DFT results

Calculations on hexagonal NbPd3 (0001) (space group P6_3/mmc, No. 194) with GGA-PBEsol yield a work function Φ of 4.9 eV.

With r²SCAN, we obtain for trigonal HfZr2Al12C12 (space group P-31m, No. 162) a ΔH_f of -0.4 eV per atom.